Simulation summary

a single Ni adatom at an A step (with a square microfacet) of Ti(0001) by r2SCAN+rVV10 (remark: this method missed its lab check on metal adatoms) -> adsorption energy at the step's foot, from the free atom (negative if bound) -5.367 eV
one Sn adatom at the triangular-microfaceted B step of the Ag(111) surface by GGA-PBEsol (remark: the same calculation in r2SCAN+rVV10 missed its lab check on metal adatoms; the adatom is metastable, as it's lower once it enters or rearranges the surface) -> adsorption energy at the step's foot, from the free atom (negative if bound) -4.078 eV
a single Mn adatom at a close-packed step of Pt(100) by RPBE (remark: the same calculation in r2SCAN+rVV10 missed its lab check on metal adatoms) -> adsorption energy at the step's foot, from the free atom (negative if bound) -4.297 eV
single antimony adatom at an A-type step, with its square microfacet, on Ru(0001) by r2SCAN+rVV10 (remark: not checked against measurements; the slab's magnetism may be an artefact) -> adsorption energy at the step's foot, from the free atom (negative if bound) -5.732 eV
single zinc adatom at an A-type step, with its square microfacet, on Re(0001) by r2SCAN+rVV10 (remark: this method missed its lab check on metal adatoms) -> adsorption energy at the step's foot, from the free atom (negative if bound) -2.588 eV
single bismuth adatom at an A-type step, with its square microfacet, on Ir(111) by r2SCAN+rVV10 (remark: this method missed its lab check on metal adatoms) -> adsorption energy at the step's foot, from the free atom (negative if bound) -5.456 eV
one Hf adatom at the triangular-microfaceted B step of the Pd(111) surface by GGA-PBEsol (remark: the same calculation in r2SCAN+rVV10 missed its lab check on metal adatoms; the adatom is metastable, as it's lower once it enters or rearranges the surface; the program warned about an electronic state) -> adsorption energy at the step's foot, from the free atom (negative if bound) -9.459 eV
a single Cr adatom at a close-packed step of Rh(100) by r2SCAN+rVV10 (remark: this method missed its lab check on metal adatoms; the program warned about an electronic state; functionals disagree on its spin; the slab's magnetism may be an artefact) -> adsorption energy at the step's foot, from the free atom (negative if bound) -4.188 eV
single Al adatom at an A-type step on Al(111) with In in every other edge site by r2SCAN+rVV10 (remark: this method missed its lab check on metal adatoms; the adatom is metastable, as it's lower once it enters or rearranges the surface; the added element's arrangement is assumed) -> adsorption energy at the step's foot, from the free atom (negative if bound) -3.441 eV